Within HSE06 with spin–orbit coupling, CB electrons in silver(I) sulfide (Ag$_2$S) [Cmcm] is found to have a maximum PF/τ at room temperature with a Seebeck coefficient of at least 100 μV/K in magnitude of 4.2 ×10¹⁰ W/(m K² s) and a maximum PF/τ at 600 K with a Seebeck coefficient of at least 100 μV/K in magnitude of 21 ×10¹⁰ W/(m K² s). Within r²SCAN with spin–orbit coupling, hole carriers in Cu2 Ga1 In1 Se4 [I$\bar{4}$] (remark: The undoped crystal's own electrons and holes change the coefficient by 10 μV/K or more up to 10¹⁹ per cm³ at 600 K and up to 10²⁰ at 900 K, and the second set's often at heavier doping and lower temperature too. Those values, of which some even have their sign reversed, hang on the gap, and on giving electrons and holes the same relaxation time. r2SCAN usually makes a gap too narrow. HSE06 gives these bands a gap of 1.03 eV) is found to have a maximum PF/τ at room temperature with a Seebeck coefficient of at least 100 μV/K in magnitude of 14 ×10¹⁰ W/(m K² s). Within HSE06 with spin–orbit coupling, holes in La2N2S [C2/c] is found to have a (PF/τ)_max (300 K) of 23 ×10¹⁰ W/(m K² s), a (PF/τ)_max (600 K) of 47 ×10¹⁰ W/(m K² s) and a (PF/τ)_max (900 K) of 74 ×10¹⁰ W/(m K² s). CB electrons in Ca2 P2 Se6 [P2$_1$/c] was studied in r²SCAN with spin–orbit coupling, where its (PF/τ)_max (300 K) equals 13 ×10¹⁰ W/(m K² s), its (PF/τ)_max (600 K) equals 24 ×10¹⁰ W/(m K² s) and its (PF/τ)_max (900 K) equals 28 ×10¹⁰ W/(m K² s). Within HSE06 with spin–orbit coupling, CB electrons in Al1 B14 Li1 [Imma] is found to have a (PF/τ)_max (300 K) of 6.2 ×10¹⁰ W/(m K² s), a (PF/τ)_max (600 K) of 17 ×10¹⁰ W/(m K² s) and a (PF/τ)_max (900 K) of 29 ×10¹⁰ W/(m K² s). CB electrons in h-boron nitride was studied in r²SCAN with spin–orbit coupling, where its (PF/τ)_max (300 K) equals 6.4 ×10¹⁰ W/(m K² s), its (PF/τ)_max (600 K) equals 19 ×10¹⁰ W/(m K² s) and its (PF/τ)_max (900 K) equals 41 ×10¹⁰ W/(m K² s). Hole carriers in Cs1 Ho1 K2 O8 P2 [P$\bar{3}$m1] was studied in HSE06 hybrid DFT (remark: The holes are so heavy that they may hop rather than move in bands, which the calculation assumes), where its (PF/τ)_max (300 K) equals 19 ×10¹⁰ W/(m K² s), its (PF/τ)_max (600 K) equals 22 ×10¹⁰ W/(m K² s) and its (PF/τ)_max (900 K) equals 22 ×10¹⁰ W/(m K² s). Electrons in SrO2 [C2/c] was studied in r²SCAN with spin–orbit coupling, where its (PF/τ)_max (300 K) equals 39 ×10¹⁰ W/(m K² s), its (PF/τ)_max (600 K) equals 81 ×10¹⁰ W/(m K² s) and its (PF/τ)_max (900 K) equals 110 ×10¹⁰ W/(m K² s).